First-principles data

HISS run on Y2PtGa8 (space group P4/mmm), neutral Ga vacancy (site 3 of 3), 33-atom cell finished: density of states within about 0.4 eV of the Fermi level = 0.277 states/eV per atom
SOGGA run on RhAsS(100) slab (space group Pmn2₁), d_slab = 9.1 Å finished: work function = 4.98 eV